Compound; Space group; Functional; Energy of formation [eV per atom]
BaAgSn; P4/nmm; SOGGA; -0.5
Sr2SI2; No. 166; vdW-DF3-opt2; -2.1